DFT results

Compound	Space group	System	Theory	Density of states within about 0.2 eV of the Fermi level [states/eV per atom]
TiNb5	Cmmm	(100) surface, 4.6 Å film	HSEsol	1.068